Calculated properties

CaPbTi2O6 (P4/mmm) was studied in LDA (VWN), where its theoretical bandgap energy equals 1.80 eV. Within HSE06@PBE, Na<sub>2</sub>PdF<sub>6</sub> (Fm-3m) is found to have a theoretical bandgap energy of 4.28 eV. K<sub>5</sub>LiSe<sub>3</sub> (P-62m) (pressurized to 1 GPa) was studied in PBE+D3(BJ), where its theoretical bandgap energy equals 1.44 eV. AgBiV<sub>4</sub>O<sub>12</sub> (P-1) (pressurized to 5 GPa) was studied in GLLB-SC, where its theoretical bandgap energy equals 1.61 eV.